First-principles data

Within PBEsol, the (100) facet of silver copper sulfide (AgCuS) (Pnma) (4.0 Å film) is found to have a surface formation energy of 0.69 J m-2.